Calculated properties

r2SCAN run on ZrTiC (C2/m, no. 12) finished: plasma frequency = 3.36 eV, rms Fermi velocity = 3.20 ×10⁵ m/s, resistivity times mean free path = 14.9 ×10⁻¹⁶ Ω m², lowest plasma frequency = 2.50 eV, highest plasma frequency = 3.82 eV, resistivity times mean free path along best axis = 11.8 ×10⁻¹⁶ Ω m²
r2SCAN run on Ba4Ir3Ag (Pm, no. 6) finished: plasma frequency = 1.59 eV, rms Fermi velocity = 3.99 ×10⁵ m/s, resistivity times mean free path = 82.9 ×10⁻¹⁶ Ω m², lowest plasma frequency = 0.90 eV, highest plasma frequency = 2.38 eV, resistivity times mean free path along best axis = 40.6 ×10⁻¹⁶ Ω m²
r²SCAN+rVV10 run on NaAgInCl6 (P312, no. 149) finished: plasma frequency = 0.91 eV, rms Fermi velocity = 1.07 ×10⁵ m/s, resistivity times mean free path = 66.9 ×10⁻¹⁶ Ω m², lowest plasma frequency = 0.83 eV, highest plasma frequency = 1.06 eV, resistivity times mean free path along best axis = 49.0 ×10⁻¹⁶ Ω m²
r2SCAN run on Ta3NbZn8 (P3m1, no. 156) finished: plasma frequency = 2.58 eV, rms Fermi velocity = 3.34 ×10⁵ m/s, resistivity times mean free path = 28.8 ×10⁻¹⁶ Ω m², lowest plasma frequency = 2.39 eV, highest plasma frequency = 2.91 eV, resistivity times mean free path along best axis = 22.9 ×10⁻¹⁶ Ω m²
r2SCAN run on MnAgZn2 (P4/mmm, no. 123) finished: plasma frequency = 5.71 eV, rms Fermi velocity = 7.18 ×10⁵ m/s, resistivity times mean free path = 11.8 ×10⁻¹⁶ Ω m², lowest plasma frequency = 5.67 eV, highest plasma frequency = 5.78 eV, resistivity times mean free path along best axis = 11.6 ×10⁻¹⁶ Ω m²
r2SCAN run on BaSrMg6 (Amm2, no. 38) finished: plasma frequency = 3.32 eV, rms Fermi velocity = 4.24 ×10⁵ m/s, resistivity times mean free path = 20.7 ×10⁻¹⁶ Ω m², lowest plasma frequency = 3.23 eV, highest plasma frequency = 3.47 eV, resistivity times mean free path along best axis = 18.9 ×10⁻¹⁶ Ω m²
r2SCAN run on Ti12ZnAl3 (P4/mmm, no. 123) finished: plasma frequency = 2.42 eV, rms Fermi velocity = 1.98 ×10⁵ m/s, resistivity times mean free path = 18.3 ×10⁻¹⁶ Ω m², lowest plasma frequency = 2.31 eV, highest plasma frequency = 2.61 eV, resistivity times mean free path along best axis = 16.4 ×10⁻¹⁶ Ω m²
r2SCAN run on Sc5GaAl2 (I4/mcm, no. 140) finished: plasma frequency = 2.05 eV, rms Fermi velocity = 1.89 ×10⁵ m/s, resistivity times mean free path = 24.5 ×10⁻¹⁶ Ω m², lowest plasma frequency = 1.51 eV, highest plasma frequency = 2.27 eV, resistivity times mean free path along best axis = 20.3 ×10⁻¹⁶ Ω m²